First-principles data

[PET-OMat-S (machine-learned potential)] ordered TiS0.5Te1.5 (No. 6), Bi at the Te position (site 2 of 3), substitution level 1/12 (remark: doubtful: it includes the strain energy of another functional's geometry): substitution energy = 1.30 eV
[DFT-r2SCAN] ordered TaWS0.5Se3.5 (No. 156), Sb at the Se position (site 3 of 7), substitution level 1/21 (remark: doubtful: it includes the strain energy of another functional's geometry): substitution energy = 2.31 eV
[PET-OMat-S+D3(BJ) (machine-learned potential)] Li2MgCl4 (No. 65), Ca at the Mg position, substitution level 1/4: substitution energy = -1.26 eV
[DFT-HSE06] BaCoSi2 (No. 59), Sr at the Ba position, substitution level 1/8 (remark: doubtful: it includes the strain energy of another functional's geometry): substitution energy = 0.08 eV
[rVV10] ordered In0.25Ga0.5Al0.25Se (No. 156), Pb at the Al position (next to 1 In and 3 Se), substitution level 1/6: substitution energy = 1.47 eV
[DFT-r2SCAN] monoclinic lanthanum tantalate (No. 14), W at the Ta position, substitution level 1/4 (remark: doubtful): substitution energy = 3.76 eV
[SCAN] majindeite (Mg2Mo3O8), La at the Mo position, substitution level 1/6 (remark: doubtful: it includes the strain energy of another functional's geometry): substitution energy = -0.34 eV
[DFT-r2SCAN] Y8Bi3SbTe4 (No. 166), Br at the Te position (site 1 of 2), substitution level 1/8: substitution energy = 0.83 eV
[DFT-r2SCAN] Ti2Nb2CN3 (No. 99), O at the N position (site 3 of 3), substitution level 1/12: substitution energy = -1.20 eV
[DFT-r2SCAN] V3As2 (No. 83), Bi at the As position (8-fold site), substitution level 1/16 (remark: doubtful): substitution energy = 3.02 eV
[DFT (LDA)] TiV5Sn2 (No. 115), Al at the Sn position, substitution level 1/8 (remark: doubtful: it includes the strain energy of another functional's geometry): substitution energy = 0.01 eV
[r²SCAN+rVV10+SOC] In3Ga3Al2Sb8 (Cm), Pb substituting for Ga (site 1 of 3), 1 in 9 (remark: doubtful: it includes the strain energy of another functional's geometry): substitution energy = 0.99 eV
[DFT-PBEsol] ZnSnSb2 (I-42d), Ta substituting for Sn, 1 in 8: substitution energy = 2.42 eV
[rVV10] SrInP (No. 156), Tl at the In position, substitution level 1/9 (remark: doubtful: it includes the strain energy of another functional's geometry): substitution energy = 0.25 eV
[DFT-r2SCAN] Cs2PtCl4 (cesium tetrachloroplatinate) (No. 123), Cu at the Pt position, substitution level 1/4: substitution energy = -0.21 eV
[DFT-r2SCAN] Pb4S2SeTe (Pmm2), Sb substituting for Te, 1 in 4 (remark: doubtful): substitution energy = 1.23 eV
[DFT-r2SCAN] Y2PdGa (No. 11), Zn at the Pd position, substitution level 1/8: substitution energy = 1.09 eV
[vdW-DF3-opt1] ordered Cd0.4Zn0.6O (No. 166), Mg at the Zn position (site 1 of 2), substitution level 1/12 (remark: doubtful: it includes the strain energy of another functional's geometry): substitution energy = -2.99 eV
[DFT (LDA)] B2 RuAl (Pm-3m), Au substituting for Al, 1 in 16: substitution energy = 2.65 eV
[PET-OMat-S (machine-learned potential)] Hf4CoBi2 (No. 15), Ir at the Co position, substitution level 1/4: substitution energy = -1.25 eV
[DFT-r2SCAN] Al6P5As (No. 21), Cd at the Al position (next to 1 As and 3 P), substitution level 1/24: substitution energy = 2.22 eV
[MACE-MPA-0 (machine-learned potential)] PuPt5 (F-43m), Au substituting for Pt (6-fold site), 1 in 20 (remark: not the ground state): substitution energy = 0.49 eV
[DFT-r2SCAN] Y2BiO2 (I4/mmm), In substituting for Y, 1 in 10: substitution energy = 5.20 eV
[DFT (LDA)] In3Ga5TeSe7 (P3m1), Al substituting for Ga (site 3 of 5), 1 in 15 (remark: doubtful: it includes the strain energy of another functional's geometry): substitution energy = -0.37 eV
[DFT-HSE06] AgInSbS4 (Imma), Br substituting for S (next to 1 Ag, 1 In and 2 Sb), 1 in 16 (remark: doubtful: the cells may differ in a second way, such as a distortion that only some of them made, so their differences needn't come from the stated change): substitution energy = -0.91 eV
[DFT-PBEsol] ordered AgGe0.5Si0.5Te2 (No. 42), In at the Ge position, substitution level 1/4: substitution energy = -0.53 eV
[r²SCAN-L] Ba2Pt6GeAs (No. 166), Pb at the As position, substitution level 1/4 (remark: doubtful: it includes the strain energy of another functional's geometry): substitution energy = 1.98 eV
[vdW-DF3-opt1] Cu3Au-type TiPt3, Re at the Pt position, substitution level 1/24 (remark: doubtful: it includes the strain energy of another functional's geometry): substitution energy = 0.77 eV
[DFT-PBEsol] H6AlO4I (No. 15), Hg at the Al position, substitution level 1/4: substitution energy = 8.79 eV
[MACE-MPA-0 (machine-learned potential)] Au3Ag7Ga (P3), Cd substituting for Ag (next to 7 Ag, 2 Au and 2 Ga), 1 in 21: substitution energy = -0.15 eV
[r²SCAN-L] Y12Ni6Sn (No. 204), Pt at the Ni position, substitution level 1/12 (remark: doubtful: it includes the strain energy of another functional's geometry): substitution energy = -1.63 eV
[DFT-PBEsol] DyPdBi (F-43m), Pb substituting for Bi, 1 in 8: substitution energy = 0.35 eV